Simulation summary

Within DFT-PBEsol, a nanosheet of AsSbSTe2 (under an in-plane biaxial strain of +3%) is found to have a ⟨dNN⟩ of 2.811 Å, a geometric thickness (center to center of the outermost atoms) of 6.672 Å, a shortest S–X distance (X in the first shell) of 2.696 Å and a maximum first-shell bond length around sulfur of 2.696 Å.

Within DFT-PBE, ordered Ba0.5Ca0.5MnO3 (space group P-6m2) (fixed BaSrMn2O6 cell) is found to have a ⟨dNN⟩ of 2.099 Å and a mean distance between the calcium site and the 12 closest atoms of 2.922 Å.

Cs2AuSbBr6 (space group P4/mmm) (on the lattice of Cs2AuSbI6) was studied in DFT-PBEsol, where its ⟨dNN⟩ equals 3.069 Å and its mean distance between the bromine site and the 2 closest atoms equals 2.950 Å.

PbZnSe2 (space group P3m1) (fixed PbCdSe2 cell) was studied in DFT-PBEsol, where its ⟨dNN⟩ equals 2.652 Å and its mean distance between the zinc site and the 4 closest atoms equals 2.575 Å.

TiSiC2 (space group R3m) (fixed GeSiC2 cell) was studied in DFT-PBE, where its ⟨dNN⟩ equals 1.736 Å and its mean distance between the titanium site and the 3 closest atoms equals 1.978 Å.

Zn3Ag5 (space group Pm) (fixed Au3Ag5 cell) was studied in DFT-PBEsol, where its ⟨dNN⟩ equals 2.803 Å and its mean distance between the zinc site and the 12 closest atoms equals 2.845 Å.

Within DFT-PBEsol, ZrVSi2 (space group Immm) (fixed TiVSi2 cell) is found to have a ⟨dNN⟩ of 2.500 Å and a mean distance between the zirconium site and the 12 closest atoms of 2.687 Å.

A sheet of CrPSe4 was studied in DFT-PBE, where its ⟨dNN⟩ equals 2.287 Å, its geometric thickness (center to center of the outermost atoms) equals 3.919 Å, its unit-cell edge length a equals 7.670 Å, its lattice constant b equals 11.60 Å and its average distance from the Se site to its first coordination shell equals 2.247 Å.